1. CaAl2O7B2 (R-3c), H at an interstitial site (H_i), in the growth that favours it most: r2SCAN with HSE06 band edges defect formation energy E^f for a mid-gap Fermi level 0.95 eV
2. In4HgAs4Se (R3m), vacancy on the As sublattice (VAs), site 3a at 0 0 0.05: r2SCAN+rVV10 with HSE06 band edges (remark: further charges may be stable) (+/0) level relative to the valence band maximum 0.30 eV, (+/0) level's depth below the conduction band minimum 0.00 eV
3. Sr6Y2Ga4O15 (C2), Y on Ga's site, site 4c at 0.01 0.51 0.23: r2SCAN with HSE06 band edges emission FWHM at 300 K for electron capture in charge state +1 0.75 eV
4. Bi3As (R3m): HSE06 computed monolayer band gap 0.18 eV